r2SCAN+rVV10 predicts that low quartz SiO2(0001) with 9.7 F per square nanometre plus 2.8 adsorbed HF per square nanometre (in-plane supercell area: 1.44 nm2) (remark: a rebuilt layer, which a real surface needn't reach; from a provisional projection) has a mean ICOHP for H-O pairs where the added H binds to 1 O of -9.26 eV and an avg. H-O bond order from ICOBI, added H on 1 O of 0.77.
r2SCAN+rVV10 predicts that hydroxylated α-Al2O3(1-102), with 4.1 terminal OH and 4.1 bridging OH per nm², after adsorbing 0.8 HCl per nm² (in-plane supercell area: 1.22 nm2) (remark: from a provisional projection; the starting surface has a lower form) has a mean ICOHP for H-O pairs where the added H binds to 1 O of -8.47 eV and an avg. H-O bond order from ICOBI, added H on 1 O of 0.65.
r2SCAN+rVV10 gives initially bare anatase TiO2(001), after adsorbing 5.5 HF per nm² (1.28 nm² cell) (remark: a rebuilt layer, which a real surface needn't reach; from a provisional projection; the starting surface has a lower form) a mean ICOHP for H-O pairs where the added H binds to 1 O of -9.17 eV and an avg. H-O bond order from ICOBI, added H on 1 O of 0.74.